Computed values

According to r2SCAN, tetragonal La$_{2}$PSb in P4/mmm has a lowest optical phonon at the zone centre (negative if imaginary) of 61.62 cm⁻¹.

At the mBJ level, AgPN2 in I-42d (at 8 GPa) shows a calculated smallest direct gap of 3.728 eV.

According to HSE06+BSE, Mg2SrS3 in P-3m1 has a refractive index at 589 nm with excitons of 2.480.

According to r2SCAN, full-Heusler Fe$_{2}$GaV (remark: doubtful: so small a gap may close between the k-points) has a calculated band gap of 0.08 eV.

According to HSE06+D3(BJ), rhombohedral ZnIn$_{2}$Te$_{4}$ in R3m has a calculated smallest direct gap of 0.790 eV. As measured, ZnIn2Te4 (phase not stated) has a smallest direct gap of 1.87 eV (300 K, unpolarized, reflection).

At the DD-RSH-CAM level, trigonal NaCaLaF$_{6}$ in P3 (under biaxial strain of -2% in the (0001) plane) shows a calculated band gap of 13.58 eV.

At the HSE06 level, monoclinic Pb$_{6}$S$_{2}$Se$_{3}$Te in C2/m shows a calculated smallest direct gap of 0.629 eV.

At the PBEsol level, orthorhombic NbWCN in Amm2 shows a volume of 10.5 Å³ per atom.

According to MS-PBEl, orthorhombic Al$_{4}$AsSb$_{3}$ in Amm2 has a hole mass (harmonic mean over directions) of 0.220 m_e.

According to r2SCAN, orthorhombic Ru$_{2}$Cu$_{2}$Zn$_{3}$Cd in Fmmm ((001) biaxial strain, ε$_{∥}$ = +2%, ε$_{⊥}$ = 0) has a mean distance to the nearest neighbour of 2.655 Å, a shortest distance from Zn to its first shell of neighbours of 2.655 Å and a longest distance from Zn to its first shell of neighbours of 2.873 Å.

At the r2SCAN level, tetragonal MoSi$_{2}$ in P4/mmm (using the MoAl$_{2}$ cell parameters) shows a resistivity times mean free path, ρλ (along c) of 8.134 10⁻¹⁶ Ω m².

At the HSE06 level, tetragonal TlInTe$_{2}$ shows a calculated smallest direct gap of 1.200 eV.